SevenNet-0+D3(BJ) (machine-learned potential) run on MgSn₃O₄ [I4mm, No. 107], atomically thin sheet, 1 layer finished: formation energy per atom = -1.52 eV/atom
r2SCAN+D3(BJ) run on HfZrSSe3 [C2/m] finished: volume = 24.6 Å3/atom
PET-OMat-S (machine-learned potential) run on CoAl7 [C2/m] (remark: without LO-TO splitting) finished: ω_max(Γ) = 401 cm^-1
revPBE run on Ag₇Au₅In₂Sn₂ [I-42m, No. 121] finished: density of states within about 0.4 eV of the Fermi energy = 0.302 states/eV per atom